crystal  expt.  method  remark  result
HfSi2/3C-SiC(110) interface  -  r²SCAN with HSE06 band edges  this method failed its lab check  electron Schottky barrier 0.62 eV; hole Schottky barrier 1.60 eV
HfRu/AlN(10-10) interface  -  r²SCAN with HSE06 band edges  this method failed its lab check  electron Schottky barrier 2.91 eV; hole Schottky barrier 2.70 eV
Nb3Si2(100)/CdGeAs2(110) stack  -  r²SCAN+rVV10 with HSE06 band edges  this method failed a lab check: a barrier's change between two metals on one substrate  electron Schottky barrier 0.20 eV; hole Schottky barrier 0.25 eV
a-Nb0.6Hf0.4O1.97N0.22/GaN  -  r²SCAN with hybrid band edges  a learned potential made the glass; this method failed a lab check: barrier for electrons  conduction-edge offset (Nb0.6Hf0.4O1.97N0.22 relative to GaN) 0.598 eV
WSi2(101)/Ba2TiO4(010) stack  -  r²SCAN+rVV10 with HSE06 band edges  this method failed a lab check: a barrier's change between two metals on one substrate  electron Schottky barrier 3.14 eV; hole Schottky barrier 2.63 eV
V3Pd/Si(110) interface  -  r²SCAN with HSE06 band edges  this method failed its lab check  electron Schottky barrier 0.45 eV; hole Schottky barrier 0.67 eV
Ru(0001) on TiO2(101) (rutile structure)  Ru on TiO2 (rutile): Schottky barrier for electrons 0 eV (n-type, in hydrogen atmosphere)  r²SCAN+rVV10 with HSE06 band edges  -  electron Schottky barrier 0.75 eV
Li(110) on top of Pb-terminated PbTiO3(100)  -  r²SCAN+rVV10 with HSE06 band edges  -  electron Schottky barrier 0.46 eV
Fm-3m ThGe(100) on Pnnm FeP2(001)  -  r²SCAN+rVV10 with HSE06 band edges  this method failed a lab check: a barrier's change between two metals on one substrate  electron Schottky barrier 0.82 eV; hole Schottky barrier 0.79 eV
CoGa3 on 6H-SiC(0001)  -  r²SCAN with HSE06 band edges  this method failed its lab check  electron Schottky barrier 0.77 eV; hole Schottky barrier 2.14 eV
Cr3Si on InP(110)  -  r²SCAN with HSE06 band edges  this method failed a lab check: a barrier's change between two contacts on one III–V crystal; this method failed a lab check: a barrier's change between two nitrides or other such compounds on Si or Ge  electron Schottky barrier 0.40 eV; hole Schottky barrier 0.94 eV
TaSi2/Si(001) interface, with Te segregated at the interface  -  r²SCAN with HSE06 band edges  this method failed its lab check  electron Schottky barrier 0.41 eV; hole Schottky barrier 0.71 eV